Computed values

* amorphous InGaZnO4 (cooled at 3 K/ps), O atom (neighbours Zn at 1.94 Å (which has 4 O), Zn at 2.03 Å (4 O), Zn at 2.11 Å (4 O), In at 2.13 Å (6 O); 3.46 Å from the defect) at an O vacancy (charge +2; the missing O was bonded to 2 In and 2 Zn; nearest metals Zn at 2.1 Å, In at 2.2 Å, In at 2.3 Å, Zn at 2.5 Å and Ga at 2.7 Å): r2SCAN with a full core hole (remark: such values missed their lab check; a learned potential made the glass; includes a lasting rearrangement of the glass) O K-edge XANES onset shift (same atom, with defect minus without) 0.35 eV, O K-edge NEXAFS centroid shift referenced to the same atom without the defect -0.14 eV
* amorphous Ga-Zn oxide (Ga:Zn = 1:2), O atom (neighbours Ga at 1.86 Å (which has 4 O), Ga at 1.91 Å (4 O), Zn at 2.05 Å (4 O), Zn at 2.05 Å (4 O); 3.43 Å from the defect) at an O vacancy (charge +2; the missing O was bonded to 1 Ga and 2 Zn; nearest metals Zn at 2.5 Å, Zn at 2.5 Å, Ga at 2.9 Å, Ga at 3.1 Å and Ga at 3.4 Å): r2SCAN with half a core hole (remark: such values missed their lab check; a learned potential made the glass; includes a lasting rearrangement of the glass) O K-edge XANES onset shift (same atom, with defect minus without) 0.11 eV, O K-edge NEXAFS centroid shift referenced to the same atom without the defect 0.16 eV